harmonic transition-state theory on rev-vdW-DF2 run on Al(CH3)3* → Al(CH3)2* + CH3* on Al/Sc-terminated Al3Sc(111) (remark: this method missed its lab check on barriers) finished: lg(k_fwd/s⁻¹) at 200 °C = 9.8, lg(k_fwd/s⁻¹) at 300 °C = 10.2, lg(k_fwd/s⁻¹) at 400 °C = 10.4, base-10 logarithm of the per-site reverse rate constant in s⁻¹ at 300 °C and unit coverages = 7.5, log10 of the reactive sticking coefficient at 300 °C = 0.0
harmonic transition-state theory on r²SCAN+rVV10//rev-vdW-DF2 run on the reaction cyclo[CH(SiI2)CHCHCHCH]* → cyclo[CH(SiI)CHCHCHCH]* + I* on Ni/Si-terminated NiSi(111) (remark: the same calculation in rev-vdW-DF2 missed its lab check on barriers) finished: lg(k_fwd/s⁻¹) at 200 °C = 12.2, lg(k_fwd/s⁻¹) at 300 °C = 12.5, lg(k_fwd/s⁻¹) at 400 °C = 12.7, base-10 logarithm of the per-site reverse rate constant in s⁻¹ at 300 °C and unit coverages = 8.2
harmonic transition-state theory on optB88-vdW//rev-vdW-DF2 run on the reaction SiHCl3* → SiCl3* + H* on Si-terminated IrSi(011) (axes b < a < c) (remark: the same calculation in rev-vdW-DF2 missed its lab check on barriers) finished: lg(k_fwd/s⁻¹) at 200 °C = 11.2, lg(k_fwd/s⁻¹) at 300 °C = 11.3, lg(k_fwd/s⁻¹) at 400 °C = 11.4, base-10 logarithm of the per-site reverse rate constant in s⁻¹ at 300 °C and unit coverages = 1.2, log10 of the reactive sticking coefficient at 300 °C = -0.3
harmonic transition-state theory on RPBE//rev-vdW-DF2 run on elementary step cyclo[C(CH2CH3)CH2CH2CH2CH2CH]* → cyclo[C(CH2CH3)CH2CH2CH2CHCH]* + H* on the Mo(111) surface (remark: the reactant is unbound in this method, so this means little) finished: lg(k_fwd/s⁻¹) at 200 °C = 11.7, lg(k_fwd/s⁻¹) at 300 °C = 11.9, lg(k_fwd/s⁻¹) at 400 °C = 12.1
harmonic transition-state theory on rev-vdW-DF2 run on breakdown of surface-bound CH3 to adsorbed CH2 and one H adatom on iridium (111) precovered with 7.8 × 10¹⁴ CH3/cm², simulation cell of 1.03 nm² in the surface plane (remark: this method missed its lab check on clean surfaces' barriers) finished: lg(k_fwd/s⁻¹) at 200 °C = 11.4, lg(k_fwd/s⁻¹) at 300 °C = 11.7, lg(k_fwd/s⁻¹) at 400 °C = 12.0
harmonic transition-state theory on RPBE//rev-vdW-DF2 run on elementary step CHOH* + * → HCO* + H* on RuAl(100) with Al termination finished: lg(k_fwd/s⁻¹) at 200 °C = 7.5, lg(k_fwd/s⁻¹) at 300 °C = 8.4, lg(k_fwd/s⁻¹) at 400 °C = 9.1, base-10 logarithm of the per-site reverse rate constant in s⁻¹ at 300 °C and unit coverages = -0.1
harmonic transition-state theory on r²SCAN+rVV10//rev-vdW-DF2 run on CH3C(N)NCH2O(a) → CH3C(N)NCHO(a) + H(a) on the Cu(111) facet (remark: the same calculation in rev-vdW-DF2 missed its lab check on barriers) finished: lg(k_fwd/s⁻¹) at 200 °C = 6.2, lg(k_fwd/s⁻¹) at 300 °C = 7.4, lg(k_fwd/s⁻¹) at 400 °C = 8.3, base-10 logarithm of the per-site reverse rate constant in s⁻¹ at 300 °C and unit coverages = 2.4
harmonic transition-state theory on optB88-vdW//rev-vdW-DF2 run on the reaction CH3CHCH3* → CH3CHCH2* + H* on Si-terminated C54-TiSi2(111) (remark: the same calculation in rev-vdW-DF2 missed its lab check on barriers) finished: lg(k_fwd/s⁻¹) at 200 °C = -0.8, lg(k_fwd/s⁻¹) at 300 °C = 1.5, lg(k_fwd/s⁻¹) at 400 °C = 3.1, base-10 logarithm of the per-site reverse rate constant in s⁻¹ at 300 °C and unit coverages = 5.0